Q: What does r2SCAN+rVV10 give for the reaction N-H* + N-Ti(OiPr)3* → (N)2Ti(OiPr)2* + iPrOH (later ligand exchange; following N-H* + Ti(OiPr)4 → N-Ti(OiPr)3* + iPrOH; the grafted Ti is bonded to one NH of the surface) on (0001) face of β-Si3N4 bearing 6.0 NH2 and 6.0 NH per 100 Å² (1.50 nm² cell)?
A: The saddle-point distance R(H···O) of the bond formed in the reaction is 1.02 Å, the saddle-point distance R(Ti···N) of the bond formed in the reaction is 2.15 Å, the TS bond length of the scissile N-H bond is 1.58 Å and the TS bond length of the scissile Ti-O bond is 2.58 Å.